First-principles data

## Ta₂WRh (#123)
DFT (r2SCAN) results
wavelength (dip in reflectance): 700 nm
reflectance (dip in reflectance): 58 %

## Sr₃Au₂Al₇ (#166)
DFT (r2SCAN) results
wavelength (dip in reflectance): 410 nm
reflectance (dip in reflectance): 53 %

## half-Heusler MgPtSb (F-43m)
DFT (r2SCAN) results
wavelength (dip in reflectance): 540 nm
reflectance (dip in reflectance): 14 %

## MgRh2Ga4 (P42/mnm)
DFT (r2SCAN) results
wavelength (dip in reflectance): 660 nm
reflectance (dip in reflectance): 45 %

## Ba₂RhIrZn₆ (#166)
DFT (r2SCAN) results
wavelength (dip in reflectance): 440 nm
reflectance (dip in reflectance): 34 %

## MgGa2 (P6/mmm)
DFT (r2SCAN) results
wavelength (dip in reflectance): 480 nm
reflectance (dip in reflectance): 80 %

## CaCd₄ (#71)
DFT (r2SCAN) results
wavelength (dip in reflectance): 430 nm
reflectance (dip in reflectance): 60 %

## Ca₂MgIn₆ (#191)
DFT (r2SCAN) results
wavelength (dip in reflectance): 410 nm
reflectance (dip in reflectance): 63 %

## Sr₂MgPd₃Ge₄ (#115)
DFT (r2SCAN) results
wavelength (dip in reflectance): 410 nm
reflectance (dip in reflectance): 23 %

## Sc₆Ru₅Sn (#71)
DFT (r2SCAN) results
wavelength (dip in reflectance): 450 nm
reflectance (dip in reflectance): 41 %

## Sc2PO (R-3m)
DFT (r2SCAN) results
wavelength (dip in reflectance): 550 nm
reflectance (dip in reflectance): 27 %

## WMo₁₄Al (#123)
DFT (r2SCAN) results
wavelength (dip in reflectance): 500 nm
reflectance (dip in reflectance): 56 %